{"compound": "orthorhombic MoAg", "space_group": "Cmmm", "system": "(100) in-plane biaxial strain of -1%", "method": "GGA-PBE", "density of states within about 0.2 eV of the Fermi level [states/eV per atom]": 0.725, "mean Fermi velocity [10⁵ m/s]": 5.462, "energy relative to the unstrained cell [meV/atom]": 0.527}